Calculations on C14H16O4S (space group P-1) with r²SCAN+rVV10 yield an average electron effective mass of 35.00 m₀.

Calculations on Y2GeAt2 (space group R-3m) with r²SCAN shifted to the HSE06 gap with spin–orbit coupling yield an ordinary-ray index of refraction at a wavelength of 589 nm of 2.10 and a refractive index for 589 nm light polarised parallel to the c-axis of 3.48.